| formula | symmetry | system | method | remark | result |
|---|---|---|---|---|---|
| chalcopyrite ZnSiAs2 | I-42d | bands: r2scan, direction: fastest, kelvin: 300, field: 100, length: 50 | Monte Carlo on r²SCAN's valleys | - | maximum electron drift velocity 0.76 10⁷ cm/s; field strength at which the electron drift velocity rises to 90% of its maximum 67 kV/cm; relative decrease in electron velocity between the peak-velocity field and twice that field 9 %; v_drift (electrons, F = 100 kV/cm) 0.75 10⁷ cm/s; average energy per electron in an electric field of 100 kV/cm 0.211 eV; average electron transit velocity for the first 50 nm traveled in a 100 kV/cm field 0.83 10⁷ cm/s |
| hexagonal Ga₂SeS | P-6m2 | bands: hse06, direction: fastest, kelvin: 300, field: 20, length: 50, mass: 0.27 | ensemble Monte Carlo (on r²SCAN's valleys corrected by HSE06, with an input set by hand) | with an input chosen by hand | maximum electron drift velocity 0.95 10⁷ cm/s; field strength at which the electron drift velocity rises to 90% of its maximum 72 kV/cm; relative decrease in electron velocity between the peak-velocity field and twice that field 16 %; v_drift (electrons, F = 20 kV/cm) 0.339 10⁷ cm/s; average energy per electron in an electric field of 20 kV/cm 0.043 eV; average electron transit velocity for the first 50 nm traveled in a 20 kV/cm field 0.30 10⁷ cm/s |
| orthorhombic InVO₄ | Cmcm | bands: hse06, direction: fastest, kelvin: 300, field: 300, length: 50, alpha: 1.0 | ensemble Monte Carlo (on r²SCAN's valleys corrected by HSE06, with an input set by hand) | with an input chosen by hand, still rising where the simulation ends | maximum electron drift velocity 1.10 10⁷ cm/s |
| Sr3Ga2O6 | I4/mmm | - | ensemble Monte Carlo (on r²SCAN's valleys corrected by HSE06) | still rising where the simulation ends | maximum electron drift velocity 1.91 10⁷ cm/s |
| orthorhombic HfSnO₄ | Cmmm | - | ensemble Monte Carlo (on r²SCAN's valleys corrected by HSE06) | - | maximum electron drift velocity 2.20 10⁷ cm/s; field strength at which the electron drift velocity rises to 90% of its maximum 420 kV/cm; longitudinal electron mobility (∥ E, Monte Carlo) 210 cm²/Vs; average energy per electron in an electric field of 300 kV/cm 0.098 eV; average electron transit velocity for the first 50 nm traveled in a 300 kV/cm field 1.65 10⁷ cm/s; v_drift (electrons, F = 300 kV/cm) 1.70 10⁷ cm/s |
| Al4SbP3 | P-43m | - | ensemble Monte Carlo (on r²SCAN's valleys corrected by HSE06) | - | maximum electron drift velocity 1.641 10⁷ cm/s; average electron transit velocity for the first 50 nm traveled in a 100 kV/cm field 1.94 10⁷ cm/s; v_drift (electrons, F = 100 kV/cm) 1.59 10⁷ cm/s |
| Sr3Al2O6 | I4/mmm | - | ensemble Monte Carlo (on r²SCAN's valleys corrected by HSE06) | still rising where the simulation ends | maximum electron drift velocity 1.33 10⁷ cm/s |
| monoclinic GaAlS₃ | Cc | bands: hse06, direction: fastest, kelvin: 300, field: 100, length: 50, height: 0.35 | ensemble Monte Carlo (on r²SCAN's valleys corrected by HSE06, with an input set by hand) | with an input chosen by hand | maximum electron drift velocity 1.25 10⁷ cm/s; field strength at which the electron drift velocity rises to 90% of its maximum 93 kV/cm; electric field at peak electron drift velocity 130 kV/cm; relative decrease in electron velocity between the peak-velocity field and twice that field 28 %; v_drift (electrons, F = 100 kV/cm) 1.17 10⁷ cm/s; average energy per electron in an electric field of 100 kV/cm 0.096 eV |